[r²SCAN] NaHCl2 [Pnnm], +4.5% uniaxial deformation along [010]: mean electron mass = 0.42 m_e